Task: estimate the DFT-LDA result for stannite-type CdCu2SnTe4 (+1.6% [001] uniaxial strain).
Answer: wavenumber of the lowest-lying optical phonon at the Brillouin zone centre (negative if imaginary) 45.65 cm-1

Q: What does SevenNet-0 (machine-learned potential) give for trigonal barium digermanide (P-3m1)?
A: The wavenumber of the lowest-lying optical phonon at the Brillouin zone centre (negative if imaginary) is 60.50 cm-1.

Task: estimate the MACE-MPA-0 (machine-learned potential) result for monoclinic PdPtSb2Sr2 (Pc).
Answer: wavenumber of the lowest-lying optical phonon at the Brillouin zone centre (negative if imaginary) 44.88 cm-1

Q: What does N12 give for tetragonal Ac2CdO4 (I4/mmm)?
A: The wavenumber of the lowest-lying optical phonon at the Brillouin zone centre (negative if imaginary) is -128.7 cm-1.

Task: estimate the HSE result for M'-type gadolinium tantalate.
Answer: wavenumber of the lowest-lying optical phonon at the Brillouin zone centre (negative if imaginary) 105.0 cm-1

Task: estimate the GGA-PBEsol result for Na3YO3 (Pm-3m).
Answer: wavenumber of the lowest-lying optical phonon at the Brillouin zone centre (negative if imaginary) 140.7 cm-1, ε_∞ (isotropic average) 3.602, average κ_L at 300 K 11.55 W/m·K, directionally averaged lattice thermal conductivity at 300 K without isotope scattering 11.55 W/m·K, directionally averaged long-wavelength refractive index 1.898 and double refraction (n_e − n_o) 0.000

Q: What does EAM (force field) give for trigonal Al2CuPt3 (P3m1) (in the unit cell of Ag3CuAl2)?
A: The wavenumber of the lowest-lying optical phonon at the Brillouin zone centre (negative if imaginary) is -53.90 cm-1.

Task: estimate the r²SCAN result for tetragonal FeLa3Sb (P4mm).
Answer: wavenumber of the lowest-lying optical phonon at the Brillouin zone centre (negative if imaginary) 51.79 cm-1

Q: What does GGA-PBEsol give for epsilon-iron monosilicide (P213) ((001)-plane biaxial strain: +3%, cell clamped out of plane)?
A: The wavenumber of the lowest-lying optical phonon at the Brillouin zone centre (negative if imaginary) is 192.0 cm-1.

Task: estimate the DFT-LDA result for CsBr (P63/mmc).
Answer: wavenumber of the lowest-lying optical phonon at the Brillouin zone centre (negative if imaginary) 47.69 cm-1

Q: What does r²SCAN give for tetragonal AlAs2B (P-4m2) (+1.5% (001) biaxial strain)?
A: The wavenumber of the lowest-lying optical phonon at the Brillouin zone centre (negative if imaginary) is 86.91 cm-1.

Task: estimate the r2SCAN+D3(BJ) result for monoclinic ordered BeBr1.5I0.5 (Cm) (in the unit cell of Be2Cl3I).
Answer: wavenumber of the lowest-lying optical phonon at the Brillouin zone centre (negative if imaginary) 57.99 cm-1

Task: estimate the GGA-PBEsol result for In5N2PAs2 (R3m).
Answer: wavenumber of the lowest-lying optical phonon at the Brillouin zone centre (negative if imaginary) 30.87 cm-1

Task: estimate the HSE result for monoclinic ordered Al0.5In0.5P0.25As0.25Sb0.5 (Cm) (-0.5% [100] uniaxial strain).
Answer: wavenumber of the lowest-lying optical phonon at the Brillouin zone centre (negative if imaginary) 40.90 cm-1

Task: estimate the PET-OMAD-S+D3(BJ) (machine-learned potential) result for ε-indium monoselenide (+1.6% [0001] uniaxial strain).
Answer: wavenumber of the lowest-lying optical phonon at the Brillouin zone centre (negative if imaginary) 21.29 cm-1

Task: estimate the PET-OMAD-S+D3(BJ) (machine-learned potential) result for SbF3 (Ama2) (at 2 GPa) (remark: doubtful: it relaxed to a cell whose proportions differ from the given one's by over 8%).
Answer: wavenumber of the lowest-lying optical phonon at the Brillouin zone centre (negative if imaginary) 63.74 cm-1